DFT results

At the r2SCAN level, ZnO (P63mc) with V on 6.25% of the Zn sites (2.6×10²¹ cm⁻³) (periodic array of neutral dopants, at the undoped r2SCAN lattice, no spin-orbit coupling) (remark: not checked against measurements) shows a V character of the CBM of 2.0 % and a CBM spin splitting (minority − majority) of 0.036 eV.